[DFT-LDA] RbO2F2(100) slab (space group C2/m, monoclinic), film thickness 6.7 Å: calculated energy gap = 0.00 eV
[N12] WAl4 (space group Cm, monoclinic), W-site Sb (11-fold site), 1 of 6 replaced (remark: doubtful: it includes the strain energy of another functional's geometry): substitution energy = 2.34 eV